Ag4Au4In in I4/mmm | r2SCAN | absorptive part of the interband relative permittivity at 3 eV 5.7 | absorptive part of the interband relative permittivity at 5 eV 3.8
Sc4GaAsTe2 in P2/m | r2SCAN | absorptive part of the interband relative permittivity at 3 eV 11 | absorptive part of the interband relative permittivity at 5 eV 8.5